DFT results

At the transition-state theory on r2SCAN+rVV10 level, the reaction Ru(EtCp)2 → C14H17Ru* + H* (by C-H scission, on the surface's metal atoms; Ru(EtCp)2 = bis(ethylcyclopentadienyl)ruthenium) at a full inhibitor layer of trimethoxy(propyl)silane (bound by Si(nPr)(OMe)3 → SiC5H13O2* + CH3O*; 1.7 per nm²), less one molecule per cell, on clean TiN(100) surface (in-plane cell area 1.78 nm², pressure of the gas 10 Pa) (remark: not checked against measurements; a higher saddle may lie on the way; from a constrained structure, not a true saddle; its electronic state is in doubt; other bonds change too; with estimated vibrations) shows an Arrhenius activation energy of the reaction from the adsorbed state at 250 °C of 1.04 eV, a log10 of the prefactor of the reaction from the adsorbed state in s⁻¹ at 250 °C of 13.5, a log10 of the rate constant from the adsorbed state in s⁻¹ at 250 °C of 3.5, a decadic logarithm of the reverse reaction rate constant, k in s⁻¹, at 250 °C of 13.0 and a log10 of the reaction probability per surface collision at 250 °C of -5.7.

At the DFT-r2SCAN level, a Ga atom (neighbours O at 1.87, 1.92, 1.92, 1.94 and 1.96 Å; nearest metal Ga at 2.84 Å; 4.3 Å from the defect) at interstitial H (charge 0; as a hydroxyl; nearest metals Ga at 2.1 Å, Ga at 2.4 Å, Ga at 2.6 Å, Ga at 2.9 Å and Ga at 3.4 Å) in amorphous Ga2O3 (remark: a learned potential made the glass; this form is never the stable one in HSE06) shows an integrated s spin density within the atom's PAW sphere of 0.002 electrons, an atomic p spin population (PAW sphere) of 0.000 electrons and a d-orbital spin population in the atom's PAW sphere of 0.001 electrons.